Simulation summary

Calculations on RhPtSb2 [Pnnm] with r2SCAN meta-GGA yield a density of 11.26 g cm⁻³, a formation energy ΔE$_{cp}$ relative to the most competing phases of 8 meV/atom, an atomization energy per atom of 4.53 eV/atom and a D(E$_F$) of 0.48 per eV per atom.
Calculations on CaZr$_2$N$_3$ [P$\bar{3}$m1] with r2SCAN meta-GGA yield a shear modulus μ of 147 GPa and a Young's modulus E of 354 GPa.
With HSE06 hybrid DFT, we obtain for Mo$_7$Si$_{16}$AsO$_{48}$ [P1] an E$_f$ of -2.45 eV/atom.
Calculations on Hg2CdSe3 [Cc] with r2SCAN+rVV10 yield an E$_f$ of -0.39 eV/atom.
With r2SCAN meta-GGA, we obtain for Cu$_2$InGaS$_4$ [I$\bar{4}$2m] an ionisation energy of a hydrogen-like donor of 16.3 meV, a donor Bohr radius of 41.2 Å and a static relative permittivity ε$_r$ screening a point charge of 10.7.
Calculations on PbO [Ibam] with r2SCAN meta-GGA yield a net spin moment of 0.00 μB/atom.
Calculations on Gd$_3$Ir [Pnma] with r2SCAN+rVV10 yield a density of 10.05 g cm⁻³, a formation energy ΔE$_{cp}$ relative to the most competing phases of 6 meV/atom, an atomization energy per atom of 5.63 eV/atom and a D(E$_F$) of 0.79 per eV per atom.
Calculations on CsRh$_4$GeSiAs [Pmmm] with DFT (PBEsol) yield a density of 7.47 g cm⁻³, a formation energy ΔE$_{cp}$ relative to the most competing phases of 49 meV/atom and a D(E$_F$) of 0.35 per eV per atom.
With r2SCAN meta-GGA, we obtain for the (112) surface of ZnThN2 [Pnma] an adsorption energy of intact CH$_4$ (r²SCAN) of -0.21 eV.
With HSE06 hybrid DFT, we obtain for Li$_2$Cu$_2$HgZnSn$_2$S$_8$ [P$\bar{4}$] a calculated SOC-corrected band gap of 1.83 eV.
Calculations on TaPt [P4/mmm] with a learned potential yield an energy of the lowest competing structure found in a search relative to this crystal (both relaxed with a machine-learning potential, not DFT) of 17 meV/atom.
With r2SCAN meta-GGA, we obtain for AlRhF$_6$ [R$\bar{3}$] a mean atomic volume of 11.1 Å^3/atom.
With r2SCAN+rVV10, we obtain for the (001) facet of K$_5$Zr$_8$W$_{44}$Bi$_8$ [P4/mmm] a γ$_{surf}$ of 0.12 J m-2.
Calculations on CsPd$_4$AlGe$_2$ [P4/mmm] with r2SCAN meta-GGA yield a density of 6.94 g cm⁻³, an atomization energy per atom of 4.00 eV/atom and a D(E$_F$) of 0.454 per eV per atom.
With r2SCAN meta-GGA, we obtain for K$_2$Hf$_6$N$_3$S$_6$ [P$\bar{3}$1m] a net spin moment of 0.00 μB/atom.
With r2SCAN+rVV10, we obtain for the (10$\bar{1}$) facet of Ba$_4$Bi$_5$As$_2$ [P2/m] (remark: perhaps lowered by a distortion) a γ$_{surf}$ of 0.45 J m-2.
With PBEsol against the same mixture relaxed again, we obtain for ErCo3Si2 [Imma] (compare: mixture) a formation energy with respect to competing phases (PBEsol) of -51 meV/atom.
Calculations on kesterite-type Cu2ZnGeS4 with r2SCANh yield a mean atomic volume of 18.5 Å^3/atom.
Calculations on NbV2Re6N6 [P63/mmc] with r2SCAN meta-GGA yield a shear modulus μ of 243 GPa and a Young's modulus E of 604 GPa.
With r2SCAN+rVV10, we obtain for the (001) facet of ZrNb$_2$S$_7$ [P2$_1$/m] a vacuum work function of 6.10 eV.
Calculations on the (10-1) surface of Sr2Cu2MgZrSe6 [P21/c] (against: TiO2) with band alignment (HSE06, as a correction to r2SCAN) (remark: about 1.0 eV more on a face of like energy) yield a VBO relative to rutile TiO$_2$ (HSE06, positive for a VBM below that of the rutile) of -3.70 eV and a lowest energy barrier for charge injection from rutile-phase TiO$_2$ with the HSE06 hybrid functional of -3.70 eV.
Calculations on PdPt$_5$ [P$\bar{3}$m1] with r2SCAN meta-GGA yield a compression modulus of 251 GPa.
With r2SCAN meta-GGA, we obtain for SrNi4B [Imma] (remark: the magnetic order is undecided) a maximum local magnetic moment of 0.52 μ_B, a spontaneous magnetization of 0.06 T, a spin polarization ratio at the Fermi energy (absolute value) of 41 % and an E(lowest non-FM order) − E(FM) of 2 meV per magnetic atom.
With r2SCAN meta-GGA, we obtain for Y$_2$ScAlO$_6$ [P2$_1$/c] a STH binding energy of 0.45 eV and a separation between the STH level and the top of the valence band of 1.52 eV.
Calculations on Ba$_4$La$_2$Fe$_3$CrO$_{12}$F$_2$ [Pmma] with r2SCAN+U yield an E$_f$ of -2.92 eV/atom.
With r2SCAN meta-GGA, we obtain for Sc$_{10}$Zr$_5$Ru$_{10}$Ag$_9$Si [I4] a density of 7.90 g cm⁻³, a formation energy ΔE$_{cp}$ relative to the most competing phases of 80 meV/atom, an atomization energy per atom of 5.13 eV/atom and a D(E$_F$) of 0.38 per eV per atom.
Calculations on Ca12PbO13 [I4/m] with HSE06 hybrid DFT yield a net spin moment of 0.00 μB/atom.
Calculations on HfNiGe [Pnma] with r2SCAN+rVV10 yield a mean atomic volume of 14.9 Å^3/atom.
Calculations on AgAuSc$_2$O$_4$ [R$\bar{3}$m] with r2SCAN+rVV10 yield a net spin moment of 0.00 μB/atom.
Calculations on W$_2$CoSn [P4/nmm] with r2SCAN meta-GGA yield an E$_f$ of 0.19 eV/atom.
Calculations on the (010) surface of Ba3La4Ge13 [Cmcm] with r2SCAN meta-GGA yield a γ$_{surf}$ of 0.23 J m-2.
With derived from HSE06, and from the study of self-trapping (r2SCAN, with the carrier's self-interaction removed), with any spin-orbit correction, we obtain for Rb$_{13}$K$_4$CuC$_{18}$O$_{18}$N$_{18}$ [C2] a calculated energy gap, corrected for any spin-orbit coupling, minus the depth of the self-trapped hole (STH) state measured from the VBM of 1.66 eV.